First-principles data

| formula | space group | theory | principal component of the electric field gradient at the zirconium site [×10²¹ V/m²] | asymmetry parameter of the electric field gradient at Zr | abs(C_Q) for Zr [MHz] | highest ν_NQR(Zr) [MHz] |
|---|---|---|---|---|---|---|
| Nb5Ta4Zr | #123 | r2SCAN | -4.46 | 0.00 | 19.0 | 5.70 |